First-principles data

Task: estimate the DD-PBE0 on HSE06 geometries result for Se on the As site paired with a Ga vacancy in cubic GaAs (charge -1, spin 1/2, about Cs symmetry) (remark: probably depends on the cell's size).
Answer: total spin population on the As atoms 0.83 electrons, total spin population on the Ga atoms 0.16 electrons and total spin population on the Se atoms 0.01 electrons